DFT results

With HSE, we obtain for NiNa2C4 (space group C2/m, #12) a magnetization M of 0.00 μB per atom.
Calculations on orthorhombic BiSbSe3 (space group Pnma) with r²SCAN+rVV10 yield a magnetization M of 0.00 μB per atom.